Relaxed structures from a DFT study of interstitial O near the interface of SiO2 on Si(001) (model 3)

They can include metastable forms and reference structures, such as a clean host or a free molecule. Learned potentials proposed many of the starting structures, and made any amorphous part.

A periodic cell (H12O139Si266), relaxed in HSE06:
417
Lattice="10.8886 10.8886 0 -10.8886 10.8886 0 0.5359 0.1607 30.0152" pbc="T T T"
O -8.041 8.157 0.148
O 2.834 8.176 0.179
O -2.543 13.526 0.227
O -2.554 2.694 0.274
Si 1.68 7.085 0.628
Si -6.92 9.283 0.601
Si -6.47 14.989 0.639
Si 4.427 14.987 0.636
Si 1.691 17.959 0.597
Si 3.951 9.299 0.65
Si 1.309 12.147 0.725
Si -9.591 12.165 0.724
Si -3.404 7.358 0.796
Si -1.721 9.089 0.763
Si -3.628 12.415 0.78
Si 7.267 12.436 0.79
Si -1.445 14.61 0.802
Si -3.421 18.255 0.792
Si -1.72 19.977 0.756
Si -1.44 3.759 0.861
Si 2.846 5.404 1.872
Si -5.287 8.191 1.947
Si -8.005 10.91 1.922
Si -2.561 16.343 1.918
Si 2.852 16.285 1.859
Si 0.124 19.065 1.947
Si -2.549 5.5 2.003
Si 0.109 8.194 1.99
Si 5.599 8.206 1.973
Si 2.843 10.9 1.994
Si -2.573 10.824 2.115
Si 8.326 10.83 2.11
Si -5.195 13.644 2.059
Si 5.689 13.639 2.068
Si 0.057 2.598 2.204
Si 0.061 13.485 2.17
Si 1.502 4.078 3.334
Si -6.631 6.742 3.263
Si 4.238 6.76 3.283
Si -9.349 9.536 3.275
Si 4.255 12.246 3.344
Si -6.649 12.263 3.325
Si 1.519 14.939 3.312
Si -1.123 17.568 3.28
Si -3.892 4.138 3.418
Si -1.159 6.781 3.395
Si -4.038 9.552 3.417
Si 1.467 9.557 3.367
Si 6.886 9.551 3.431
Si -3.896 15.046 3.4
Si -1.244 12.149 3.523
Si 9.647 12.126 3.549
Si -7.999 8.136 4.625
Si -2.548 18.92 4.565
Si -5.313 5.455 4.736
Si 2.865 8.149 4.657
Si -2.6 8.159 4.702
Si -10.629 10.81 4.731
Si -8.022 13.618 4.702
Si 2.875 13.603 4.7
Si 0.193 16.282 4.721
Si -5.311 16.362 4.738
Si -2.589 2.719 4.794
Si 0.177 5.426 4.752
Si 0.152 10.841 4.827
Si -5.346 10.925 4.766
Si 5.565 10.921 4.798
Si -2.588 13.62 4.759
Si -1.028 20.137 5.856
Si 1.569 17.658 6.037
Si -1.205 4.078 6.109
Si -3.955 6.82 6.091
Si 1.528 6.811 6.078
Si -6.705 9.515 6.059
Si -1.255 9.494 6.117
Si 4.182 9.523 6.075
Si -9.379 12.249 6.092
Si -3.969 12.28 6.11
Si 1.507 12.261 6.098
Si -6.669 14.984 6.077
Si -1.198 14.958 6.093
Si 4.183 15.007 6.077
Si -3.924 17.724 6.076
Si 6.814 12.392 6.156
O 8.796 10.143 6.668
Si -2.59 5.445 7.44
Si 0.132 8.144 7.443
Si -5.328 8.187 7.44
Si 5.58 8.21 7.443
Si -8.041 10.881 7.44
Si -2.582 16.328 7.422
Si 0.209 18.957 7.416
Si 0.13 2.709 7.469
Si 2.871 5.457 7.456
Si -2.602 10.899 7.455
Si 2.838 10.887 7.452
Si -5.321 13.637 7.455
Si 0.14 13.605 7.469
Si 5.488 13.713 7.496
Si 2.864 16.344 7.457
Si 8.035 11.132 7.685
Si 1.503 4.08 8.802
Si -1.224 6.79 8.798
Si 4.231 6.831 8.814
Si 1.467 9.528 8.803
Si -3.982 9.554 8.809
Si -6.688 12.265 8.78
Si -1.241 12.253 8.829
Si 4.163 12.285 8.805
Si -3.943 14.988 8.804
Si 1.484 14.989 8.81
Si 6.925 15.017 8.829
Si -1.234 17.693 8.777
Si 4.206 17.726 8.824
Si 1.459 20.421 8.78
Si 6.799 9.594 8.925
Si 9.625 12.334 8.908
Si -2.608 8.159 10.121
Si 8.273 8.181 10.113
Si 0.131 5.428 10.158
Si 2.835 8.189 10.174
Si -5.348 10.938 10.156
Si 0.12 10.881 10.178
Si 10.994 10.883 10.168
Si 5.453 10.971 10.242
Si -8.022 13.617 10.164
Si -2.607 13.627 10.19
Si 2.838 13.637 10.184
Si 0.112 16.337 10.157
Si -5.293 16.351 10.168
Si 5.577 16.372 10.188
Si 2.82 19.093 10.173
Si 8.256 13.684 10.252
Si 4.239 4.095 11.524
Si -3.94 6.835 11.538
Si 1.493 6.778 11.514
Si 6.954 6.828 11.52
Si -1.275 9.503 11.49
Si 9.609 9.509 11.491
Si -6.715 9.602 11.516
Si -9.385 12.246 11.502
Si -4.022 12.297 11.543
Si 1.492 12.252 11.523
Si -1.231 14.991 11.54
Si 4.228 14.992 11.537
Si 1.484 17.677 11.514
Si -1.228 4.131 11.574
Si 4.125 9.598 11.568
Si 6.848 12.314 11.575
Si 0.156 2.715 12.848
Si 0.06 8.098 12.828
Si -5.33 8.239 12.813
Si 5.561 8.231 12.807
Si -2.686 10.85 12.804
Si 8.198 10.855 12.808
Si 0.056 18.993 12.83
Si -2.587 5.485 12.938
Si 2.901 5.452 12.884
Si -8.055 10.937 12.94
Si 0.145 13.608 12.856
Si -2.586 16.355 12.914
Si 2.89 16.353 12.889
Si 2.801 10.94 12.978
Si -5.34 13.673 12.982
Si 5.534 13.687 13.006
Si 1.399 9.446 14.145
Si -1.308 12.212 14.062
Si 9.588 12.213 14.058
Si 1.42 20.34 14.123
Si 1.549 4.057 14.213
Si 4.266 6.896 14.194
Si -4.021 9.54 14.247
Si 6.866 9.534 14.244
Si 1.544 14.951 14.216
Si 4.263 17.792 14.197
Si -1.241 6.815 14.333
Si -3.939 15.06 14.334
Si 6.949 15.068 14.347
Si -1.245 17.692 14.318
Si -6.707 12.31 14.372
Si 4.172 12.311 14.388
Si -0.033 10.769 15.395
Si 10.869 10.765 15.381
Si 2.805 8.183 15.514
Si -2.529 13.573 15.517
Si 8.366 13.574 15.514
Si 2.803 19.077 15.516
Si 0.203 5.398 15.568
Si 5.747 5.771 15.648
Si -2.651 8.213 15.641
Si 8.235 8.2 15.633
Si 0.198 16.289 15.57
Si -5.143 5.78 15.652
Si -5.325 10.914 15.668
Si 5.564 10.91 15.667
Si 3.023 2.982 15.752
Si 3.018 13.877 15.757
O 1.043 0.893 16.102
O 1.041 11.791 16.095
Si -0.793 3.66 16.76
Si -0.8 14.551 16.76
Si 4.195 4.643 16.859
Si 1.772 6.571 16.87
Si -6.895 9.64 16.886
Si 3.994 9.637 16.885
Si -1.518 9.778 16.904
Si 9.378 9.767 16.888
Si -3.647 12.057 16.911
Si 7.25 12.053 16.903
Si 4.195 15.536 16.86
Si 1.77 17.462 16.87
Si 0.803 2.024 17.235
O 2.317 2.618 17.242
Si 0.798 12.918 17.233
O 2.31 13.515 17.246
Si -3.993 7.145 17.255
Si 6.895 7.138 17.253
O 2.989 5.619 17.412
O -2.571 10.929 17.43
O 8.329 10.923 17.412
O 2.99 16.513 17.412
H -7.805 10.574 17.603
H 3.08 10.569 17.599
H -1.203 4.054 18.119
O -5.899 14.915 18.137
H -1.212 14.943 18.119
O 4.993 14.912 18.132
O 1.042 7.226 18.167
O -0.926 9.007 18.223
O -4.168 12.909 18.2
O 6.729 12.906 18.192
O 1.042 18.109 18.172
O -0.923 19.89 18.213
Si -5.524 8.547 18.387
Si 5.365 8.543 18.385
O 0.284 12.136 18.55
O 0.286 1.251 18.557
O -3.356 4.465 18.89
O -1.348 6.451 18.939
Si -0.292 7.69 18.933
Si -4.607 14.308 18.875
Si 6.289 14.305 18.868
O -3.36 15.354 18.9
O -1.351 17.339 18.943
Si -0.294 18.576 18.933
Si -2.919 6.026 19.121
Si -2.922 16.914 19.128
O -4.914 9.825 19.239
O 5.975 9.821 19.238
O -6.118 7.525 19.535
O 4.769 7.521 19.532
Si 0.015 1.242 20.143
Si 0.02 12.133 20.137
O 0.149 8.134 20.423
O -5.073 14.017 20.377
O 5.825 14.011 20.369
O 0.146 19.021 20.421
O -1.565 12.069 20.509
O 9.318 12.065 20.515
O 0.652 2.6 20.706
O -3.174 6.307 20.713
Si -5.238 10.4 20.723
Si 5.646 10.398 20.72
O -10.201 10.774 20.733
O 0.693 10.777 20.729
O 0.66 13.493 20.691
O -3.175 17.197 20.721
O -6.224 11.674 20.761
O 4.663 11.674 20.754
O -7.648 13.827 21.038
O 3.248 13.836 21.026
Si -6.316 7.668 21.141
Si 4.568 7.666 21.138
Si -6.179 13.221 21.234
Si 4.713 13.222 21.226
O 1.593 4.953 21.426
Si 0.045 9.438 21.373
O -3.849 10.882 21.363
O 7.033 10.879 21.366
O 1.596 15.847 21.422
Si 0.038 20.322 21.374
O 3.049 7.245 21.483
O -5.967 9.202 21.543
O 4.912 9.202 21.538
O 3.052 18.141 21.487
Si 1.773 3.335 21.593
O -1.533 9.707 21.63
O 9.348 9.699 21.626
Si -2.293 11.132 21.623
Si 8.589 11.125 21.626
Si 1.779 14.228 21.581
O -5.35 6.696 21.986
O 5.533 6.696 21.986
Si -3.864 6.101 22.169
Si -3.87 16.993 22.175
Si 2.339 6.066 22.329
Si 2.341 16.959 22.328
O -3.911 4.544 22.631
O -3.917 15.438 22.642
O 0.791 9.164 22.767
O -5.669 13.392 22.761
O 5.222 13.393 22.754
O 0.78 20.048 22.771
O 1.513 2.82 23.096
O 3.479 5.245 23.129
O -2.138 11.832 23.06
O 8.745 11.813 23.069
O 1.519 13.706 23.082
O 3.484 16.137 23.123
O 1.357 6.703 23.431
O -3.13 6.931 23.35
O 1.36 17.592 23.434
O -3.145 17.829 23.359
Si -4.685 14.37 23.598
Si 6.208 14.37 23.59
H 1.955 3.238 23.838
H 1.969 14.117 23.824
Si 0.683 8.073 23.948
Si 0.675 18.957 23.952
O -0.845 7.752 24.268
O -0.851 18.627 24.272
O -3.675 13.436 24.439
O 7.216 13.436 24.433
Si -2.795 12.081 24.503
Si 8.095 12.082 24.511
Si 3.924 5.103 24.663
Si -2.278 7.206 24.697
O -5.56 15.21 24.67
O 5.338 15.215 24.66
Si 3.929 15.986 24.656
Si -2.289 18.096 24.705
O -3.704 10.789 24.915
O 7.188 10.798 24.95
O 2.741 4.21 25.328
O 4.073 6.552 25.34
O 1.389 8.639 25.265
O 2.752 15.072 25.305
O 4.068 17.432 25.344
O 1.373 19.53 25.271
O -2.124 5.814 25.524
O -1.571 12.311 25.53
O 9.325 12.324 25.529
O -2.145 16.699 25.527
O -2.93 8.351 25.645
O 7.96 8.357 25.66
O -5.44 8.806 25.744
O 5.449 8.81 25.749
Si -3.996 9.54 25.914
Si 6.892 9.542 25.938
H -8.033 10.595 25.884
H 2.862 10.594 25.894
O 0.772 2.672 26.176
O 0.774 13.544 26.165
Si -6.338 7.636 26.436
Si 4.554 7.638 26.438
Si -8.731 9.431 26.439
Si 2.162 9.427 26.441
Si -0.722 2.223 26.65
Si 2.046 3.552 26.629
Si -0.721 13.102 26.644
Si 2.05 14.427 26.608
O -1.513 3.602 26.991
Si -1.893 5.182 26.997
O -1.511 14.484 26.98
Si -1.899 16.063 26.995
O -7.641 8.374 27.05
O 3.251 8.372 27.058
O -7.745 13.494 27.336
O 3.146 13.492 27.334
O -3.93 10.177 27.408
O 6.936 10.159 27.443
O -5.562 15.011 27.434
O 5.328 15.013 27.428
O -5.489 6.806 27.549
O 5.406 6.805 27.547
O 1.64 4.75 27.621
O 1.1 9.935 27.554
O 1.641 15.641 27.576
O 1.107 20.835 27.56
O -0.682 6.01 27.712
O -0.685 16.894 27.703
O -3.267 5.364 27.82
O -5.504 12.312 27.765
O 5.388 12.312 27.767
O -3.265 16.239 27.833
O -0.527 12.051 27.869
O 10.357 12.057 27.872
Si -6.301 13.69 28.026
Si 4.591 13.691 28.022
Si -4.847 16.311 28.11
Si 6.043 16.313 28.105
Si -4.719 11.086 28.488
Si 6.168 11.098 28.515
Si 0.593 5.507 28.584
Si 0.15 10.748 28.576
Si 11.035 10.755 28.577
Si 0.598 16.378 28.555
O -0.949 9.728 29.204
O 9.937 9.73 29.197
O 1.401 6.697 29.318
O -5.762 10.123 29.264
O 5.118 10.174 29.332
O 1.412 17.558 29.295
H -3.149 7.266 29.381
H -3.19 18.201 29.374
O -3.681 11.764 29.511
O 7.228 11.796 29.505
O 0.025 4.444 29.647
O -6.475 13.999 29.607
O 4.423 13.999 29.603
O 0.038 15.29 29.598
O -5.102 16.223 29.714
O 5.798 16.218 29.711
H 2.352 2.398 29.764
H 2.401 13.246 29.766
O -9.921 11.231 29.881
O 0.983 11.217 29.873
